First-principles data

DLPNO-CCSD(T)/CBS//B3LYP-D4 plus ωB97M-V/SMD solvation gives aqueous Si–Si hydrolysis of the silicon model cluster SiH(SiH3)2–SiH3 (direct pathway with no adduct intermediate, in pure water, 3 extra water molecules treated explicitly) (remark: this method missed its lab check) a free energy of the pre-reaction complex with respect to the isolated reactants at 25 °C of 23.8 kJ mol⁻¹, a G_rel of TS1 (Si-O formation, Si-Si scission, H transfer, T = 25 °C, isolated reactants as zero) of 157.1 kJ mol⁻¹, a ΔG of the intermediate vs. separated reactants (bond broken, new group bound to the center, 25 °C) of 146.3 kJ mol⁻¹ and a ΔG of the product complex vs. separated reactants (25 °C) of -23.6 kJ mol⁻¹.